Calculated properties

At the HSEsol level, BeMg20Se21 [P1, No. 1] shows a net magnetic moment of 0.0 μB per atom.
According to r2SCAN meta-GGA, the (0001) surface of CSbV2 [R-3m, No. 166] (remark: on (0001), next to V) has a transition-state energy for splitting H2 in r2SCAN of 0.02 eV.
At the r2SCAN meta-GGA level, As2InY [P3m1, No. 156] shows a shear modulus of 26 GPa and a Young's modulus of 68 GPa.
At the r2SCAN meta-GGA level, Mg3NiTi4N8 [R-3m] shows a formation energy of -1.4 eV per atom.
At the r2SCAN+rVV10 level, the (100) surface of CuGaO2 [Pna2_1, No. 33] shows a work function of 4.9 eV.
According to r2SCAN meta-GGA, O9Sr8 [P4/mmm, No. 123] has a net magnetic moment of 0.0 μB per atom.
According to r2SCAN meta-GGA, In2Ni3Sb [P3m1, No. 156] has a formation energy of -0.2 eV per atom.
At the r2SCAN meta-GGA level, AsGa38N37 [P3, No. 143] shows a density of 6.11 g/cm³, an energy above competing phases of 33 meV/atom and a cohesive energy of 4.40 eV/atom.
At the r2SCAN+rVV10 level, the (11-22) surface of BaO4Zn3 [P3_121, No. 152] (remark: from the mean of two faces 1.0 eV apart) shows a semilocal ionisation energy of 5.01 eV and a semilocal electron affinity of 3.12 eV.
According to r2SCAN+U, 2H delafossite CuO2Y has a net magnetic moment of 0.0 μB per atom.
At the r2SCAN meta-GGA level, CoFeV5N7 [P3m1] (remark: the magnetic order is undecided) shows a net magnetic moment of 0.2 μB per atom.
According to r2SCAN meta-GGA, AsGa2GeP3Zn [Cm, No. 8] has a net magnetic moment of 0.0 μB per atom.
According to RPA, on RPBE's structures, the (010) surface of La2RhZn [P2_1/m, No. 11] has an adsorption energy of CO in the RPA of -1.28 eV.
At the r2SCAN meta-GGA level, Au5Co15N4 [P-3m1, No. 164] shows a volume of 11 Å³ per atom.
At the r2SCAN meta-GGA level, Ag2Ir2O7 [Fd-3m, No. 227] shows a bulk modulus of 179 GPa.
According to r2SCAN meta-GGA, B4Hf3Tl2 [P-6m2, No. 187] has a formation energy of -0.7 eV per atom.